Computed values

formula, theory, remark, log10 of the desorption rate constant in s⁻¹ (200 °C), log10 of the desorption rate constant in s⁻¹ (300 °C), log10 of the desorption rate constant in s⁻¹ (400 °C)
NO on Ru(0001), detailed balance with unit sticking on rev-vdW-DF2, this method missed its lab check on binding energies, -13.3, -8.1, -4.5